We ran r²SCAN molecular dynamics on a lattice Si atom given an initial recoil energy in cubic silicon (Si) (Fd-3m) (PKA coordinated by 4 Si, 144-atom supercell, 0 K, recoil direction [0.29 0 -1], 44° from the direction to a bonded neighbor, impact parameter 1.4 Å with the Si atom 4.3 Å ahead, single trajectory, PKA energy 24.8 eV) (remark: may depend on the cell's size, as an interstitial ended nearer an image of its vacancy; from the last frame, without relaxing) and found that its number of vacant Si sites left is 1, its number of atoms left out of place (interstitial, shifted or on another element's site) is 2, its number of atoms that took a like atom's site is 3 and its final distance of the struck atom from its site is 4.2 Å.